DFT results

Hf2RuRh (110) in Fm-3m, #225, 6.8 Å film; DFT (r2SCAN); γ_surf: 1.97 J/m2
Sr2PbSnO6 (010) in P21/c, #14, 8.8 Å film; DFT (r2SCAN); γ_surf: 1.19 J/m2
Cd5ZnS6 in R3, #146, I_S (site 4 of 4), 1 in 12; DFT (r2SCAN); substitution energy: 1.68 eV
TiAl7O12 in P1, #1; SevenNet-0 (machine-learned potential); formation energy referenced to the Pbcn phases of Al2O3 and Ti2O3: 20.44 meV atom⁻¹
SrMnSi (100) in P4/nmm, #129, 7.9 Å film; DFT (PBEsol); magnetic moment: 0.61 μ_B/atom
W4Ir5Zn in P4/mmm, #123, neutral C_i, 40-atom cell; EV93; DOS within ~0.4 eV of EF: 0.458 states/eV per atom
NaCl-type NpN; DFT (PBEsol); average volume per atom: 13.8 Å3/atom
PbCdSn2Se4 in Pmmm, #47; MS-PBEl; average volume per atom: 26.8 Å3/atom
Ni2AgIn in P-3m1, #164, Mg_In (6-fold site), 1 in 9; hybrid DFT (HSE06); DOS within ~0.4 eV of EF: 0.443 states/eV per atom
In7PAsSb5 in P1, #1, Se_Sb (site 4 of 5), 1 in 10; DFT (r2SCAN) (remark: doubtful); substitution energy: -0.27 eV
ordered Sc3AsTe1.5Se0.5 in C2/m, #12, neutral Se_As, 36-atom cell, from the pure elements; DFT-LDA (remark: doubtful: it includes the strain energy of another functional's geometry); defect formation energy: -0.36 eV
Bi2O2Se in I4/mmm, Cr substituting for Bi, 1 in 10; DFT (r2SCAN); lattice parameter along the a axis: 3.868 Å; cell length c: 12.29 Å; relative variation of the volume per atom: -1.240 %
ordered Zr0.5Ti0.5Se2, isolated sheet; SCAN; calculated bandgap energy: 0.17 eV
Sc4CNO2 (100) in I4/mmm, #139, 6.7 Å film; vdW-DF-C09 (remark: doubtful: it includes the strain energy of another functional's geometry); γ_surf: 1.58 J/m2
Sr6AgCu in P-31c, #163, Pd_Ag, 1 in 4; PET-OMAD-S (machine-learned potential); substitution energy: -0.98 eV
Pt3Ni (100) in I4/mmm, #139, 5.7 Å film; DFT (r2SCAN) (remark: doubtful); vacuum work function: 5.47 eV
ordered Si0.5Ge0.5 in Pnnm, #58, As_Ge, 1 in 16; DFT (PBEsol); substitution energy: 0.56 eV
TiAl3-type VPd3, Ag_Pd (site 1 of 2), 1 in 24; PET-OMat-S (machine-learned potential); substitution energy: 0.65 eV
Sn6SSe5 in C2/m, #12; PET-OMat-S (machine-learned potential); E_f: -0.43 eV per atom
chalcopyrite AgAlSe2, Pb_Al, 1 in 10; DFT (r2SCAN); total spin moment per cell: 1 Bohr magnetons; largest atomic spin magnetic moment: 0.123 Bohr magnetons
RhNiSi2 in P4mm, #99, Co_Ni, 25% Co; DFT (r2SCAN); lattice parameter along the a axis: 3.159 Å; cell length c: 4.953 Å; average bond length at the dopant site (10 nearest neighbors): 2.553 Å; relative variation of the volume per atom: -0.306 %
BaSrPdAl in R3m, #160, In_Al, 1 in 7; DFT (r2SCAN); substitution energy: -0.24 eV
ordered Ga0.5Al0.5Sb in R3m, #160, Sn_Ga (site 2 of 2), 1 in 8; MGGAC; calculated width of the largest electronic gap close to EF: 1.181 eV; calculated energy separation between the highest filled and lowest empty states: 0.000 eV
Pt2Co3NiCu6 in Cm, #8; MACE-MPA-0 (machine-learned potential); E_f: 0.02 eV per atom
Fe2Pt2Ni5 (001) in C2/m, #12, 6.2 Å film; DFT (r2SCAN); γ_surf: 1.69 J/m2
Ca2ScPd3As4 in P-4m2, neutral Pd vacancy (8-fold site), 40-atom cell, from the pure elements; DFT (r2SCAN); defect formation energy: 1.38 eV
MnBiVO5 in P1, Ag substituting for Mn, 1 in 4; hybrid DFT (HSE06); substitution energy: 3.94 eV
ordered In0.375Al0.625N in Cm, #8; rSCAN; calculated width of the largest electronic gap close to EF: 2.103 eV; calculated energy separation between the highest filled and lowest empty states: 2.103 eV
Ca2Au2AsSb in P3m1; DFT (PBEsol); incompressibility: 57 GPa
BaRuIrAs2, film, in (100) orientation,, about 8 Å thick; hybrid DFT (HSE06); DOS within ~0.2 eV of EF: 0.369 states/eV per atom
Rh3Zn in I4/mmm, neutral Zn vacancy, 32-atom cell, Zn-rich; DFT (PBEsol); defect formation energy: 2.65 eV
Ti8C2N3 in C2/m, (110) surface, 15.3 Å film; vdW-DF3-opt1; DOS within ~0.2 eV of EF: 0.750 states/eV per atom